Simulation summary

At the r2SCAN+rVV10 level, a surface O atom (bonded to Si, and to Si of the adsorbate; 0.1 Å above the adsorbate-free surface's top heavy atom) beside the adsorbed product of the step O-SiHCl2* + NH3 → O-SiHCl(NH2)* + HCl (earlier: SiHCl3 binds at O-H and loses Cl as HCl) on (101)-oriented α-cristobalite SiO2 with a single-silanol surface concentration of 4.9 × 10¹⁴ cm⁻² (surface coverage 0.61 nm⁻²) (remark: the product may have lower forms) shows an O–Si bond length of 1.61 angstrom and a distance from surface O to the bonded Si atom of the adsorbate of 1.61 angstrom.